Relaxed structures from a DFT study of Al on Zr's site next to Sr on Zr's site in ZrO2 (P21/c)

They can include metastable forms and reference structures, such as a clean host or a free molecule. Learned potentials proposed many of the starting structures, and made any amorphous part.

A periodic cell (AlO96SrZr46, charge -3), relaxed in HSE06:
144
Lattice="-4.2653 -10.3944 -5.2491 4.2653 -10.3944 5.2491 -11.1837 5.1972 5.2491" pbc="T T T"
Zr -3.346 -10.226 -3.742
O -4.934 -9.073 -2.76
O -4.476 -6.561 -2.51
O -4.517 -11.701 -2.445
O -2.583 -4.526 -1.884
O -2.563 -14.674 -1.84
O -7.761 -9.465 -1.818
O -2.601 -9.533 -1.831
Zr -6.074 -10.613 -1.516
Zr -5.985 -5.359 -1.513
Zr -3.82 -13.221 -1.103
Zr -8.933 -7.987 -1.09
Zr -3.794 -8.033 -1.112
O -2.1 -17.283 -0.773
O -7.279 -12.091 -0.769
O -2.106 -12.098 -0.794
O -2.054 -6.978 -0.82
O -12.353 -6.925 -0.807
O -7.231 -6.863 -0.772
O -0.223 -19.705 -0.196
O -0.201 -14.349 -0.159
O -5.402 -14.313 -0.119
O -10.484 -9.129 -0.135
O -5.387 -9.119 -0.127
O -0.223 -9.145 -0.125
O -10.531 -3.953 -0.133
O -0.205 -3.967 -0.119
O -5.475 -3.972 -0.022
O -4.956 -11.658 0.133
O -10.046 -6.459 0.12
O -4.867 -6.464 0.116
O -3.065 -13.907 0.768
O -8.185 -8.668 0.81
O -3.051 -8.709 0.789
O -13.357 -3.514 0.78
O -8.231 -3.471 0.804
O -2.932 -3.508 0.937
Zr -1.355 -17.998 1.106
Zr -6.51 -12.784 1.109
Zr -1.354 -12.772 1.092
Zr -11.627 -7.597 1.085
Zr -1.346 -7.563 1.097
Zr -6.463 -7.542 1.094
Zr -11.636 -2.401 1.071
Zr -6.48 -2.379 1.091
Zr -1.289 -2.281 1.07
Zr -4.234 -15.381 1.531
Zr 0.909 -15.4 1.535
Zr -9.388 -10.172 1.521
Zr -4.283 -10.174 1.52
Zr 0.875 -10.165 1.523
Zr -9.394 -4.979 1.528
Zr 0.91 -4.964 1.521
Zr -4.215 -4.898 1.505
Zr -4.275 0.241 1.529
O -2.557 -16.53 1.849
O -2.673 -11.35 1.842
O -7.686 -11.268 1.827
O -12.741 -6.072 1.841
O -7.684 -6.08 1.846
O -2.539 -6.103 1.839
O -7.71 -0.886 1.839
O -2.588 -0.878 1.876
O -0.746 -14.323 2.385
O -5.817 -14.265 2.499
O -10.947 -9.073 2.488
O -5.843 -9.049 2.508
O -0.679 -9.001 2.498
O -10.96 -3.869 2.504
O -0.611 -3.858 2.533
O -5.829 1.352 2.494
O -0.363 -11.554 2.573
O -5.822 -3.837 2.551
O -5.363 -16.922 2.741
O -10.504 -11.755 2.75
O -10.46 -6.547 2.748
O -10.488 -1.342 2.733
O -5.393 -11.736 2.755
O -5.371 -6.525 2.76
O -0.199 -6.509 2.751
O -5.378 -1.322 2.773
O -8.644 -14.708 3.413
O -3.487 -14.697 3.416
O -8.645 -9.515 3.439
O -3.518 -9.477 3.404
O 1.678 -9.466 3.388
O -8.633 -4.299 3.418
O -8.649 0.921 3.398
O -3.512 -4.318 3.467
Zr -6.934 -15.824 3.716
Zr -12.069 -10.628 3.723
Zr -6.948 -10.631 3.745
Zr -1.829 -10.592 3.71
Zr -12.061 -5.43 3.719
Zr -6.927 -5.411 3.733
Zr -1.782 -5.404 3.716
Zr -12.075 -0.233 3.703
Zr -6.959 -0.199 3.717
Zr -4.692 -13.217 4.146
Sr 0.63 -13.016 4.081
Zr 0.471 -8.019 4.126
Zr -9.895 -13.283 4.16
Zr -9.831 -8.014 4.159
Zr -4.718 -8.007 4.158
Zr -9.842 -2.813 4.152
Zr -4.711 -2.816 4.172
Zr -9.893 2.446 4.175
O -8.132 -12.147 4.421
O -3.017 -12.095 4.452
O 2.624 -11.803 4.55
O -8.127 -6.887 4.49
O -2.997 -6.891 4.455
O -8.137 -1.692 4.462
O -6.27 -9.134 5.138
O -1.132 -9.058 5.094
O -6.278 -3.942 5.156
O -10.938 -6.48 5.333
O -10.959 -11.723 5.373
O -5.81 -11.663 5.365
O -0.794 -11.517 5.418
O -5.811 -6.468 5.404
O -0.662 -6.432 5.367
O -10.939 -1.287 5.383
O -5.819 -1.26 5.387
O -10.594 3.708 5.667
O -3.93 -8.69 6.027
O 1.198 -8.688 6.031
O -9.082 -3.484 6.016
O -8.976 1.6 6.01
O -9.102 -8.651 6.085
O -3.968 -3.476 6.078
Zr -2.226 -7.567 6.327
Zr -7.405 -7.526 6.419
Zr -7.386 -2.384 6.36
Zr -5.142 -10.161 6.787
Zr -5.177 -4.998 6.818
O -8.527 -11.317 6.998
O -8.595 -6.053 7.147
O -3.437 -6.089 7.077
O -8.583 -0.929 7.111
O -6.714 -9.029 7.756
O -6.791 -3.89 7.773
O -6.28 -6.451 8.059
Al -7.92 -5.237 8.795

A periodic cell (AlO96SrZr46, charge -3), relaxed in DD-r2SCAN (20.6% exact exchange):
144
Lattice="-4.2734 -10.3983 -5.2344 4.2734 -10.3983 5.2344 -11.1317 5.1992 5.2344" pbc="T T T"
Zr -3.356 -10.233 -3.728
O -4.942 -9.077 -2.742
O -4.47 -6.57 -2.514
O -4.51 -11.708 -2.443
O -2.585 -14.705 -1.814
O -2.622 -9.562 -1.803
O -7.768 -9.494 -1.79
O -2.615 -4.568 -1.847
Zr -6.064 -10.613 -1.509
Zr -5.975 -5.358 -1.512
Zr -3.819 -13.221 -1.098
Zr -8.917 -7.986 -1.087
Zr -3.792 -8.031 -1.109
O -2.083 -17.315 -0.791
O -7.248 -12.12 -0.784
O -2.088 -12.127 -0.812
O -12.308 -6.952 -0.826
O -2.032 -7.013 -0.843
O -7.202 -6.889 -0.788
O -0.241 -19.709 -0.185
O -0.212 -14.353 -0.151
O -5.398 -14.323 -0.112
O -0.233 -9.151 -0.117
O -10.466 -9.134 -0.127
O -5.384 -9.125 -0.118
O -10.512 -3.955 -0.125
O -0.218 -3.967 -0.111
O -5.465 -3.976 -0.021
O -4.937 -11.662 0.128
O -10.014 -6.458 0.114
O -4.849 -6.465 0.108
O -3.072 -13.89 0.787
O -3.061 -8.687 0.808
O -8.18 -8.649 0.83
O -13.341 -3.485 0.803
O -8.222 -3.453 0.82
O -2.942 -3.482 0.955
Zr -1.345 -18.016 1.099
Zr -6.49 -12.794 1.109
Zr -1.347 -12.782 1.09
Zr -11.592 -7.604 1.083
Zr -6.444 -7.551 1.092
Zr -1.34 -7.573 1.092
Zr -11.603 -2.405 1.07
Zr -6.457 -2.384 1.085
Zr -1.283 -2.283 1.066
Zr -4.219 -15.393 1.527
Zr 0.908 -15.411 1.53
Zr -9.361 -10.182 1.518
Zr -4.272 -10.182 1.518
Zr 0.877 -10.173 1.52
Zr -9.366 -4.985 1.524
Zr 0.907 -4.971 1.518
Zr -4.203 -4.906 1.499
Zr -4.262 0.234 1.525
O -2.532 -16.519 1.823
O -2.645 -11.33 1.815
O -7.643 -11.247 1.803
O -7.643 -6.061 1.824
O -2.51 -6.08 1.81
O -12.684 -6.049 1.816
O -7.669 -0.866 1.814
O -2.561 -0.857 1.856
O -0.743 -14.326 2.386
O -5.801 -14.269 2.5
O -10.918 -9.075 2.489
O -5.831 -9.05 2.51
O -0.68 -9.007 2.497
O -10.93 -3.867 2.503
O -0.611 -3.856 2.53
O -5.807 -3.838 2.548
O -5.814 1.353 2.493
O -0.349 -11.563 2.563
O -5.334 -16.932 2.728
O -10.458 -11.764 2.736
O -5.364 -11.742 2.743
O -10.417 -6.553 2.735
O -5.339 -6.528 2.743
O -0.186 -6.516 2.737
O -10.446 -1.346 2.72
O -5.349 -1.326 2.759
O -8.626 -14.738 3.426
O -3.482 -14.726 3.425
O -3.518 -9.505 3.417
O 1.668 -9.489 3.397
O -8.616 -4.324 3.429
O -8.632 0.896 3.408
O -8.63 -9.545 3.455
O -3.51 -4.344 3.477
Zr -6.902 -15.825 3.707
Zr -12.023 -10.627 3.714
Zr -6.916 -10.629 3.737
Zr -1.809 -10.593 3.7
Zr -12.015 -5.427 3.709
Zr -6.893 -5.408 3.722
Zr -1.766 -5.401 3.705
Zr -12.029 -0.227 3.696
Zr -6.927 -0.196 3.708
Zr -9.855 -13.283 4.149
Zr -4.667 -13.218 4.135
Sr 0.649 -13.022 4.062
Zr -9.792 -8.012 4.15
Zr -4.694 -8.004 4.146
Zr 0.478 -8.017 4.116
Zr -9.803 -2.809 4.14
Zr -4.685 -2.813 4.16
Zr -9.852 2.45 4.16
O -8.078 -12.177 4.387
O -2.977 -12.122 4.42
O -2.958 -6.917 4.422
O -8.083 -1.716 4.431
O 2.649 -11.819 4.517
O -8.074 -6.913 4.461
O -6.246 -9.137 5.133
O -1.12 -9.065 5.087
O -6.251 -3.945 5.148
O -5.769 -11.665 5.345
O -10.883 -6.478 5.313
O -0.635 -6.434 5.344
O -10.903 -11.72 5.351
O -0.765 -11.522 5.396
O -5.77 -6.466 5.378
O -10.885 -1.282 5.361
O -5.779 -1.258 5.366
O -10.538 3.719 5.642
O -3.918 -8.668 6.032
O 1.198 -8.672 6.034
O -9.053 -3.462 6.02
O -8.944 1.619 6.012
O -9.079 -8.626 6.098
O -3.956 -3.452 6.084
Zr -2.198 -7.574 6.311
Zr -7.342 -2.392 6.344
Zr -7.359 -7.534 6.402
Zr -5.107 -10.171 6.767
Zr -5.141 -5.006 6.799
O -8.454 -11.281 6.951
O -3.385 -6.065 7.036
O -8.525 -6.031 7.113
O -8.519 -0.909 7.073
O -6.68 -9.034 7.743
O -6.756 -3.895 7.763
O -6.216 -6.465 8.021
Al -7.875 -5.227 8.774

A periodic cell (AlO96SrZr46, charge -3), relaxed in r2SCAN:
144
Lattice="-4.2817 -10.4501 -5.2588 4.2817 -10.4501 5.2588 -11.1779 5.2251 5.2588" pbc="T T T"
Zr -3.364 -10.281 -3.749
O -4.959 -9.121 -2.758
O -4.519 -11.767 -2.455
O -4.48 -6.603 -2.524
O -2.622 -4.592 -1.853
O -2.592 -14.783 -1.816
O -2.629 -9.613 -1.807
O -7.793 -9.544 -1.795
Zr -6.082 -10.67 -1.514
Zr -5.992 -5.389 -1.516
Zr -3.833 -13.292 -1.106
Zr -3.806 -8.075 -1.117
Zr -8.949 -8.03 -1.094
O -2.038 -7.049 -0.851
O -2.088 -17.406 -0.8
O -7.273 -12.183 -0.792
O -2.094 -12.192 -0.822
O -12.351 -6.989 -0.833
O -7.226 -6.926 -0.796
O -0.24 -19.816 -0.191
O -0.215 -14.427 -0.152
O -5.421 -14.395 -0.114
O -10.506 -9.18 -0.129
O -5.406 -9.17 -0.121
O -0.238 -9.197 -0.119
O -10.552 -3.976 -0.126
O -0.222 -3.987 -0.113
O -5.487 -3.994 -0.023
O -4.952 -11.719 0.129
O -10.046 -6.49 0.115
O -4.864 -6.495 0.11
O -3.086 -13.955 0.795
O -8.21 -8.689 0.838
O -3.073 -8.727 0.815
O -13.389 -3.498 0.811
O -8.251 -3.467 0.828
O -2.954 -3.498 0.961
Zr -1.35 -18.1 1.107
Zr -6.512 -12.853 1.116
Zr -1.352 -12.842 1.096
Zr -11.631 -7.637 1.09
Zr -6.466 -7.584 1.099
Zr -1.345 -7.605 1.099
Zr -11.642 -2.412 1.078
Zr -6.48 -2.392 1.094
Zr -1.29 -2.289 1.072
Zr -4.239 -15.465 1.532
Zr 0.908 -15.484 1.535
Zr -9.397 -10.228 1.523
Zr -4.291 -10.228 1.522
Zr 0.873 -10.22 1.523
Zr -9.404 -5.005 1.529
Zr 0.906 -4.992 1.523
Zr -4.222 -4.926 1.505
Zr -4.281 0.24 1.531
O -2.543 -16.598 1.826
O -2.657 -11.383 1.818
O -7.672 -11.301 1.808
O -12.729 -6.074 1.818
O -7.672 -6.088 1.828
O -2.522 -6.108 1.816
O -7.698 -0.866 1.818
O -2.574 -0.859 1.862
O -0.752 -14.396 2.397
O -5.828 -14.34 2.51
O -10.962 -9.12 2.5
O -5.858 -9.094 2.52
O -0.689 -9.051 2.507
O -10.975 -3.886 2.514
O -0.619 -3.876 2.54
O -5.841 1.361 2.504
O -0.351 -11.621 2.578
O -5.834 -3.857 2.558
O -5.353 -17.017 2.741
O -10.494 -11.823 2.749
O -10.454 -6.587 2.749
O -10.483 -1.353 2.734
O -5.382 -11.802 2.756
O -5.359 -6.561 2.759
O -0.186 -6.55 2.75
O -5.369 -1.333 2.772
O -8.66 -14.813 3.446
O -3.499 -14.803 3.446
O -3.535 -9.555 3.437
O 1.671 -9.541 3.416
O -8.651 -4.348 3.45
O -8.668 0.898 3.43
O -8.664 -9.595 3.475
O -3.525 -4.366 3.496
Zr -6.929 -15.909 3.727
Zr -12.068 -10.686 3.733
Zr -1.82 -10.649 3.719
Zr -12.061 -5.459 3.728
Zr -6.922 -5.44 3.742
Zr -1.774 -5.433 3.724
Zr -12.075 -0.231 3.715
Zr -6.955 -0.201 3.727
Zr -6.943 -10.687 3.756
Sr 0.643 -13.091 4.082
Zr 0.474 -8.064 4.132
Zr -9.896 -13.352 4.166
Zr -4.691 -13.289 4.152
Zr -9.834 -8.057 4.166
Zr -4.718 -8.049 4.165
Zr -9.846 -2.827 4.157
Zr -4.709 -2.831 4.178
Zr -9.896 2.46 4.179
O -8.111 -12.239 4.404
O -2.992 -12.187 4.435
O -2.975 -6.954 4.439
O -8.117 -1.728 4.446
O 2.649 -11.881 4.536
O -8.108 -6.951 4.477
O -1.133 -9.112 5.11
O -6.278 -9.184 5.156
O -6.283 -3.966 5.171
O -10.925 -6.511 5.339
O -10.945 -11.779 5.377
O -5.792 -11.723 5.371
O -0.771 -11.581 5.422
O -5.795 -6.499 5.409
O -0.641 -6.466 5.37
O -10.927 -1.288 5.387
O -5.803 -1.263 5.392
O -10.58 3.738 5.668
O -8.985 1.632 6.047
O -9.119 -8.666 6.131
O -3.939 -8.709 6.064
O 1.197 -8.714 6.064
O -9.094 -3.476 6.052
O -3.977 -3.467 6.117
Zr -2.212 -7.608 6.342
Zr -7.394 -7.567 6.434
Zr -7.375 -2.399 6.375
Zr -5.135 -10.216 6.798
Zr -5.169 -5.025 6.829
O -8.493 -11.333 6.978
O -8.568 -6.059 7.143
O -3.408 -6.094 7.066
O -8.557 -0.909 7.101
O -6.715 -9.074 7.779
O -6.794 -3.912 7.797
O -6.256 -6.487 8.069
Al -7.907 -5.259 8.813
